{"compound": "L12 FePt3", "system": "scandium dopant on a platinum site, 4.17% Sc doping", "method": "HSE06", "remark": "not the ground state", "average DOS within approximately ±0.4 eV of the Fermi level [states/eV per atom]": 0.389, "spin polarization near the Fermi level [%]": -22.06, "total magnetization of the cell [μ_B]": 38.67, "largest atomic spin magnetic moment [μ_B]": 3.843}